First-principles data

r²SCAN predicts that Hf₂TiC₃ (space group #164) has a resistivity at 300 K of a square wire 8 nm wide in r2SCAN of 46.1 μΩ cm.
r²SCAN gives ScMgAu2 (space group Fm-3m) a resistivity at 300 K of a square wire 8 nm wide in r2SCAN of 18.0 μΩ cm.
r²SCAN predicts that L21 AgAuZn₂ has a resistivity at 300 K of a square wire 8 nm wide in r2SCAN of 17.2 μΩ cm.
r²SCAN gives LiNi₃B₂ (space group #180) a resistivity at 300 K of a square wire 8 nm wide in r2SCAN of 26.1 μΩ cm.
r²SCAN gives RuRh₃Be₁₆Al₄ (space group #156) a resistivity at 300 K of a square wire 8 nm wide in r2SCAN of 44.7 μΩ cm.
r²SCAN gives Pr₂BC₂ (space group #12) a resistivity at 300 K of a square wire 8 nm wide in r2SCAN of 28.4 μΩ cm.
r²SCAN gives Ca₂Cu₃Zn₈Al₆ (space group #166) a resistivity at 300 K of a square wire 8 nm wide in r2SCAN of 36.2 μΩ cm.
r²SCAN predicts that LiPd₂Cu₂ (space group #139) has a resistivity at 300 K of a square wire 8 nm wide in r2SCAN of 12.5 μΩ cm.
r²SCAN gives Sc2SnN (space group P63/mmc) a resistivity at 300 K of a square wire 8 nm wide in r2SCAN of 24.8 μΩ cm.
r²SCAN predicts that Hf₂CuGa₅ (space group #123) has a resistivity at 300 K of a square wire 8 nm wide in r2SCAN of 29.3 μΩ cm.
r²SCAN predicts that ScHf₂N₃ (space group #164) has a resistivity at 300 K of a square wire 8 nm wide in r2SCAN of 23.8 μΩ cm.
r²SCAN predicts that Hf₂TiInB₄ (space group #187) has a resistivity at 300 K of a square wire 8 nm wide in r2SCAN of 28.2 μΩ cm.
r²SCAN predicts that Sc₃P₂S (space group #164) has a resistivity at 300 K of a square wire 8 nm wide in r2SCAN of 37.1 μΩ cm.
r²SCAN gives Li2Ni6RhH9 (space group P-31m) a resistivity at 300 K of a square wire 8 nm wide in r2SCAN of 27.4 μΩ cm.
r²SCAN gives Pd4Au3In (space group I4/mmm) a resistivity at 300 K of a square wire 8 nm wide in r2SCAN of 23.2 μΩ cm.
r²SCAN gives CaPt₃Si (space group #99) a resistivity at 300 K of a square wire 8 nm wide in r2SCAN of 22.6 μΩ cm.
r²SCAN gives HfNbB₄ (space group #191) a resistivity at 300 K of a square wire 8 nm wide in r2SCAN of 16.9 μΩ cm.
r²SCAN gives LuNiZnSi2 (space group I-4m2) a resistivity at 300 K of a square wire 8 nm wide in r2SCAN of 35.9 μΩ cm.
r²SCAN gives Ac3AsSe2 (space group Immm) a resistivity at 300 K of a square wire 8 nm wide in r2SCAN of 34.0 μΩ cm.
r²SCAN gives Mg₂AgB₃ (space group #166) a resistivity at 300 K of a square wire 8 nm wide in r2SCAN of 19.9 μΩ cm.
r²SCAN predicts that HfAl2Ge (space group I4/mmm) has a resistivity at 300 K of a square wire 8 nm wide in r2SCAN of 28.3 μΩ cm.
r²SCAN gives Ca₂Pd₆B (space group #225) a resistivity at 300 K of a square wire 8 nm wide in r2SCAN of 29.6 μΩ cm.
r²SCAN gives CaTaN₂ (space group #166) a resistivity at 300 K of a square wire 8 nm wide in r2SCAN of 63.7 μΩ cm.
r²SCAN predicts that ordered MoGe₀.₇₅Si₀.₂₅ (space group #146) has a resistivity at 300 K of a square wire 8 nm wide in r2SCAN of 104.9 μΩ cm.
r²SCAN gives Ta₂MoTcNi₂B₄ (space group #25) a resistivity at 300 K of a square wire 8 nm wide in r2SCAN of 43.4 μΩ cm.
r²SCAN predicts that LiNiAl₂ (space group #225) has a resistivity at 300 K of a square wire 8 nm wide in r2SCAN of 14.4 μΩ cm.
r²SCAN predicts that MgHfIr2 (space group Fm-3m) has a resistivity at 300 K of a square wire 8 nm wide in r2SCAN of 126.5 μΩ cm.
r²SCAN gives NaY4BiTe4 (space group R-3m) a resistivity at 300 K of a square wire 8 nm wide in r2SCAN of 59.4 μΩ cm.
r²SCAN predicts that Y₅RhAu₉ (space group #79) has a resistivity at 300 K of a square wire 8 nm wide in r2SCAN of 36.3 μΩ cm.
r²SCAN predicts that Hf4InSnC2 (space group P-6m2) has a resistivity at 300 K of a square wire 8 nm wide in r2SCAN of 25.1 μΩ cm.
r²SCAN gives ScTiBe10 (space group P6/mmm) a resistivity at 300 K of a square wire 8 nm wide in r2SCAN of 27.3 μΩ cm.
r²SCAN predicts that ScMgCu₂ (space group #225) has a resistivity at 300 K of a square wire 8 nm wide in r2SCAN of 20.0 μΩ cm.